amorphous InGaZnO4 with a low mass density of 5.53 g cm⁻³, O atom (bonded to 1 In and 3 Zn; 2.46 Å from the defect) at an O vacancy holding one H (charge +1; as H on metal; the missing O was bonded to 1 Ga and 2 Zn; nearest metals Ga at 1.7 Å, Zn at 1.8 Å, Zn at 2.4 Å, Zn at 3.3 Å and Zn at 3.4 Å) / DFT (r2SCAN) (remark: not checked against measurements; a learned potential made the glass; without the cell's charged background, about 0.2 eV higher per unit of positive charge; with the core hole its sign may differ) / initial-state O 1s binding-energy shift (relative to its element's mean in the defect-free film) -0.06 eV / initial-state O 1s binding-energy shift (relative to the same atom without the defect) 0.34 eV
Ge in Fd-3m, no. 227, in shear on (110) along [1-10], other stresses relaxed / DFT (r2SCAN) / distance between the Ge-Ge neighbours that the load stretches most (at 17.5% shear strain) 2.477 Å / distance between the Ge-Ge neighbours that the load stretches most (at 21% shear strain) 2.482 Å / distance between the Ge-Ge neighbours that the load stretches most (at 24.5% shear strain) 2.489 Å / distance between the Ge-Ge neighbours that the load stretches most (at 28% shear strain) 2.496 Å / distance between the Ge-Ge neighbours that the load stretches most (at 31.5% shear strain) 2.503 Å / distance between the Ge-Ge neighbours that the load stretches most (at 35% shear strain) 2.510 Å
gaseous Mo(NtBu)2Br2, name: dibromobis(tert-butylimido)molybdenum / B2GP-PLYP-D3(BJ)//ωB97X-D3(BJ) (remark: not checked against measurements; spin-contaminated) / vertical ionization energy 9.28 eV / adiabatic ionization energy 8.64 eV
amorphous HfO2 with 6.7 OH per nm², reaction O-H* + HfI4 → O-HfI3* + HI at a full inhibitor layer of bis(dimethylamino)dimethylsilane (bound by SiMe2(NMe2)2 + H* → SiC4H12N* + C2H7N; 1.7 per nm²), less one molecule per cell,, 1.19 nm² cell, gas at 10 Pa / transition-state theory on r2SCAN+rVV10 (remark: not checked against measurements; one patch of a glass that a learned potential made; other bonds change too; with estimated vibrations) / Arrhenius activation energy of desorption of the gaseous product (250 °C) 0.55 eV / log10 of the prefactor of desorption of the gaseous product in s⁻¹ (250 °C) 15.5 / log10 of the rate constant of desorption of the gaseous product in s⁻¹ (250 °C) 10.2
unsupported GaN(100) film (NaCl structure, Fm-3m, 12 cation layers), bare / r2SCAN+rVV10 (remark: not checked against measurements; the k-mesh can miss a band edge) / electron affinity (from the bulk band edge, mean of both faces) 3.77 eV
amorphous indium gallium oxide (In:Ga = 1:5) with self-trapped holes forming a peroxide defect of charge +2, on atoms within a few Å of an O site at the top of the valence band, originally bonded to Ga at 1.86 Å, In at 2.03 Å, In at 2.13 Å / DD-PBE0 (remark: a learned potential made the glass; not checked against measurements, and a related check on crystals missed; one site in one model) / transition level below conduction band (+2/0) 2.44 eV / transition level above valence band (+2/0) 1.78 eV
pre-reactive complex for gas-phase ligand exchange between WCl6 and AlI3 to form WCl5I and AlClI2, singlet / ωB97M-V//ωB97X-D3(BJ) (remark: not checked against measurements) / enthalpy at 298 K relative to the separated reactants -46.7 kJ/mol
Si2N2O in Cmc21, C on N's site next to P on Si's site, charge 0, atom: N with 1 P at 1.67 Å and 2 Si at 1.74 to 1.77 Å, 1.7 Å from the defect / r2SCAN ΔSCF (remark: such values missed their lab check) / core-level N 1s binding-energy shift (relative to the perfect crystal) 0.62 eV / initial-state part of the N 1s shift (relative to the perfect crystal) 0.72 eV / final-state (screening) part of the N 1s shift (relative to the perfect crystal) -0.10 eV